DFT results

Compound, Space group, Method, Remark, ΔE_mix vs. C2/m CaThI₆ and C2/m CaThBr₆ [meV per atom]
monoclinic ThCaI₄Br₂, C2, r²SCAN+D4, -, 8.863
monoclinic ThCaI₂Br₄, C2, rev-vdW-DF2, doubtful: it includes the strain energy of another functional's geometry, -0.766